DFT results

[HSE06] diamond cubic Si (Fd-3m), manganese in an interstitial position, charge +1, spin 2, about C3v symmetry, nucleus: Si with 4 Si at 2.36 to 2.41 Å and 1 Mn at 2.73 Å, 2.73 Å from the atom with the most spin, mean of 3 alike (remark: the isotropic part lacks core polarization): ²⁹Si HFC Axx (principal value of smallest magnitude) = -2.07 MHz, ²⁹Si principal hyperfine coupling constant (intermediate in magnitude) = -2.52 MHz, ²⁹Si HF tensor principal value Aii (largest in magnitude) = -6.96 MHz